DFT results

Compound & Space group & System & Theory & Remark & S (300 K, doping 1e+18 cm⁻³) [μV/K] & S (300 K, doping 1e+19 cm⁻³) [μV/K] & S (300 K, doping 1e+20 cm⁻³) [μV/K] & S (300 K, doping 1e+21 cm⁻³) [μV/K] \\
\hline
monoclinic C$_6$H$_5$O$_3$PSn (tin(II) phenylphosphonate) & No. 9 & conduction-band electrons & HSE06 + spin-orbit coupling & - & -676 & -478 & -284 & -108 \\
orthorhombic SrZnHf$_2$N$_4$ & No. 63 & p-type carriers & r2SCAN + spin-orbit coupling & The undoped crystal's own electrons and holes change the coefficient by 10 μV/K or more up to 10¹⁸ per cm³ at 900 K, and the second set's often at heavier doping and lower temperature too. Those values hang on the gap, and on giving electrons and holes the same relaxation time. r2SCAN usually makes a gap too narrow. HSE06 gives these bands a gap of 1.57 eV & 480 & 293 & 175 & 95 \\
HgZnSeS & R3m & holes & HSE06 + spin-orbit coupling & - & 501 & 310 & 147 & 54 \\
orthorhombic TaO$_2$F (tantalum dioxyfluoride) & No. 74 & p-type carriers & HSE06 + spin-orbit coupling & - & 695 & 497 & 299 & 110 \\